Calculated properties

NiAs-type PtBi by HISS+SOC => near-Fermi-level density of states (DOS, window half-width ≈ 0.2 eV) 0.408 states/eV per atom, ⟨vF⟩ 9.399 10⁵ m/s
Fe-Pt-Zn compound FePt2Zn [P4/mmm], (001)-plane biaxial strain: +2.4% by DFT-PBEsol => relative change in the (001) interplanar spacing -2.959 %
Li-Mg-Pt-Pb compound LiMgPtPb [F-43m] by DFT-PBEsol (remark: without LO-TO splitting) => highest Γ-point phonon frequency 310 1/cm
Ag2SiSeTe2 [Cmc21], (100)-plane biaxial strain: +0.8% by DFT-r2SCAN => effective mass of electrons 0.12 m_0
Ag4InSn2Sb [I4/mmm] by DFT-PBEsol => near-Fermi-level density of states (DOS, window half-width ≈ 0.2 eV) 0.460 states/eV per atom
HfFe6Ge4Si2 [P6/mmm] by DFT-r2SCAN (remark: doubtful: this method may have relaxed the cell to another structure than the given one) => formation energy from the elements -0.19 eV per atom
Nb-Ta-Au compound Nb2TaAu2 [I4/mmm] by DFT-PBEsol => lowest optical phonon frequency at Γ (imaginary shown as negative) 99.01 1/cm
Hg3ZnSTe3 [R3m] by PET-OMat-S (machine-learned potential) => B0 38 GPa
Nb-Mn-Au compound Nb2MnAu9 [P4/mmm] by DFT-PBEsol => lowest optical phonon frequency at Γ (imaginary shown as negative) 24.07 1/cm
Pb3CdSSe3 [Imm2] by rVV10 (remark: doubtful) => effective mass of electrons 0.22 m_0
Nb2CoIrSi2 (niobium cobalt iridium silicide) [P-4m2] by DFT-PBEsol => formation energy from the elements -0.70 eV per atom
ZnGeF6 [P-31c] by DFT-r2SCAN (remark: doubtful) => hole effective mass mh* harmonically averaged over directions 5.489 m_0
Rh-Ni-Al compound Rh3NiAl6 [Amm2] by r²SCAN+rVV10 => near-Fermi-level density of states (DOS, window half-width ≈ 0.2 eV) 0.434 states/eV per atom
RhMnNi2Se8 [C2/m], at 2 GPa by rVV10 (remark: not the ground state) => near-Fermi-level density of states (DOS, window half-width ≈ 0.4 eV) 0.478 states/eV per atom, degree of spin polarisation around EF -9.17 %, largest local spin magnetic moment μ_spin 2.780 μB
C10H6Se2 [P-1] by r²SCAN+D3(BJ)-ATM => hole effective mass mh* harmonically averaged over directions 2.205 m_0
Ba3CaSn2O9 (barium calcium tin oxide) [P-3m1], (10-10)-plane biaxial strain: -1% by DFT-PBEsol => cell volume per atom 14.9 Å3/atom
SnSb3 (tin antimonide) [R-3m], uniaxial strain ε = +1% along [11-20] by DFT (LDA) => near-Fermi-level density of states (DOS, window half-width ≈ 0.2 eV) 0.314 states/eV per atom
Pb3CdSe4 (lead cadmium selenide) [I4/mmm] by DFT-r2SCAN => a 6.101 Å, lattice constant c 12.02 Å, mass density 7.796 g/cm³, average nearest-neighbor distance ⟨dNN⟩ 2.933 Å, smallest first-neighbour distance of lead 3.004 Å, distance from lead to the furthest atom in its first coordination sphere 3.207 Å
Ti2Se3Te [P-6m2], uniaxial strain ε = +2.4% along [0001] by HSEsol => computed VBM–CBM gap 0.00 eV
BaSc2Te4O12 [P-1], uniaxially strained by -3.6% along [100], zero transverse strain by DFT-HSE06 => strong-absorption onset (α = 10 μm⁻¹) 5.026 eV, reflectance R at λ = 589 nm 10.70 %, RI at 589 nm 1.972, k at 589 nm 0.000, RI at 193 nm 2.461, k at 193 nm 0.831
Ti-Ni compound Ti4Ni [I4/m] by r²SCAN-L (remark: doubtful: it includes the strain energy of another functional's geometry) => formation energy from the elements -0.13 eV per atom
HfSn2PtSe8 (hafnium tin platinum selenide) [P2/m] by PBE0 => computed VBM–CBM gap 1.65 eV
SrCaAg2AsP [P-3m1], (0001)-plane biaxial strain: +3% by N12 => cell volume per atom 22.5 Å3/atom
Ta-Mn-In compound TaMn2In [P4/mmm], without spin polarization by DFT-r2SCAN => cell volume per atom 14.8 Å3/atom